{"formula": "CuAu-ordered GaAlAs2", "sg": "P-4m2", "case": "Ga vacancy", "xc": "r²SCAN with HSE06 band edges", "remark": "further charges may be stable", "zero-phonon energy for hole capture at a centre of charge -3 [eV]": 1.16, "relaxation energy for hole capture in charge state -3 [eV]": 0.11, "average phonon energy for hole capture in charge state -3 [meV]": 23, "Huang–Rhys factor (lower bound) for hole capture in the -3 charge state": 4.9, "classical nonradiative hole-trapping barrier (defect charge -3 before capture) [eV]": 2.41, "peak emission energy Eem for hole capture at charge -3 (if radiative) [eV]": 1.05}
{"formula": "tetragonal silicon(IV) sulfide", "case": "B_Si", "xc": "r²SCAN with HSE06 band edges", "remark": "further charges may be stable", "zero-phonon line (ZPL) for electron capture at q = 0 [eV]": 3.18, "lattice relaxation energy for electron capture by the 0 charge state [eV]": 0.62, "average phonon energy ⟨ħω⟩ for electron trapping at a defect of charge 0 [meV]": 48, "S (Huang–Rhys, lower bound) for e⁻ capture at q = 0": 13.0, "classical barrier for nonradiative electron capture in the 0 charge state [eV]": 2.66, "photoluminescence peak energy for radiative recombination of a conduction-band electron with the defect in charge state 0 [eV]": 2.56}